First-principles data

HSEsol predicts that Au2InGaTe4 (I-4) (P = 8 GPa) has a computed minimum vertical band gap of 0.645 eV.
PET-OMat-S (machine-learned potential) predicts that Cd4BeSe2Te3 (Imm2) has a cell volume per atom of 30.8 Å^3/atom.